formula, system, theory, remark, result
otherwise H-passivated (110) surface of Si, "band of the Si-H stretch of SiH bonded to three Si (2 modes per cell) at the reacting site after the step SiH3Cl(g) → SiH3* + Cl* (at two bonded surface atoms (bare Si and bare Si)), 1.3 nm² cell", DFT (PBEsol), "not checked against measurements; the product may have lower forms; rough, from few k-points", sum of the two in-plane components of the infrared intensity per cell 130 km/mol
β-Si3N4(0001) with 6.0 OH/nm² and 6.0 NH/nm², "RuO4 adsorbed, 1.50 nm² cell", HSE06-D3(BJ)//r2SCAN+rVV10, not checked against measurements; the slab has a lower form, non-dissociative adsorption energy (negative if bound) -0.50 eV